single Ta-for-Ti substitution 1.3 Å deep in the Si-terminated C49-TiSi2(021) slab, axes a < c < b by rev-vdW-DF2 (remark: the real surface would probably be partly covered by its own adatoms) → height of Ta above the clean surface's top atoms -1.32 Å, displacement of Ta from the lattice site 0.03 Å, distance from Ta to the nearest Si 2.58 Å, distance from Ta to the nearest Ti 3.27 Å, Bader charge of Ta 0.86 e, largest displacement of a host atom 0.05 Å